* PtGaSi (F-43m): DFT-PBE magnetization M 0.00 μB per atom
* Na2ZnTiO4 (P2/c): DFT-r2SCAN magnetization M 0.00 μB per atom
* Pb6Cu2Sn2Se9 (C2/m): DFT-r2SCAN magnetization M 0.00 μB per atom
* FePS4 (P21/m): r2SCAN+rVV10 magnetization M 0.50 μB per atom
* Nd2PtIn (Fm-3m): DFT-r2SCAN (remark: 4f moments left out) magnetization M 0.00 μB per atom
* ZnMnFe2O6 (R3): DFT-PBE magnetization M 0.00 μB per atom
* ScZnGa (P63/mmc): DFT-r2SCAN magnetization M 0.00 μB per atom
* RuIrF6 (R-3): r2SCAN+rVV10 magnetization M 0.12 μB per atom
* Sc8Ni5Si7 (Amm2): DFT-PBE magnetization M 0.00 μB per atom
* Rb2SiF6 (P63mc): DFT-r2SCAN magnetization M 0.00 μB per atom
* HfTa2Ir3Ge3 (Imm2): DFT-PBE magnetization M 0.00 μB per atom
* SrZnSi (P63/mmc): r2SCAN+rVV10 magnetization M 0.00 μB per atom
* Ga (Cmce): DFT-r2SCAN magnetization M 0.00 μB per atom
* LaMgAuSb2 (P3m1): PBE0 magnetization M 0.00 μB per atom
* LaPtBi (P63mc): DFT-r2SCAN magnetization M 0.00 μB per atom
* V4Sb2H (I4/mmm): DFT-r2SCAN magnetization M 0.00 μB per atom
* LiOsIF5 (P4/n): DFT-r2SCAN magnetization M 0.00 μB per atom
* Cs2V5O13 (I4mm): r2SCAN+U magnetization M 0.00 μB per atom
* Ba2EuO3 (R-3m): r2SCAN+rVV10 (remark: the magnetic order is undecided) magnetization M 0.00 μB per atom
* Co4Pt (Pnma): DFT-PBE magnetization M 1.44 μB per atom
* orthorhombic YMnO3 (Pnma): DFT-PBE magnetization M 0.00 μB per atom; vs measured: YMnO3 (hexagonal, P63cm): saturation moment per atom = 0.04 μB (in a saturating field, average per Mn over oxygen-deficient strained film on Al2O3 with coexisting ferromagnetic and antiferromagnetic regions, SQUID magnetometry)
* CsCoFeO4 (P312): DFT-r2SCAN magnetization M 0.00 μB per atom
* Rb2PtF6 (P-3m1): r2SCAN+rVV10 magnetization M 0.00 μB per atom
* TlGaF4 (I4/mcm): r2SCAN+rVV10 magnetization M 0.00 μB per atom
* ScFe2P2 (I4/mmm): DFT-r2SCAN magnetization M 0.00 μB per atom
* NaTiAs (P4/nmm): DFT-r2SCAN magnetization M 0.00 μB per atom
* CsInH4 (P4/mmm): DFT-r2SCAN magnetization M 0.00 μB per atom
* SrPb3Mn4O4(BO3)4 (Pm): r2SCAN+U magnetization M 0.57 μB per atom
* Co3CuN (Pm-3m): DFT-r2SCAN magnetization M 0.99 μB per atom
* Sb (P4132): DFT-PBE magnetization M 0.00 μB per atom
* MoCoSi (Pnma): DFT-r2SCAN magnetization M 0.30 μB per atom
* CsCdAuO2 (Cmme): r2SCAN+rVV10 magnetization M 0.00 μB per atom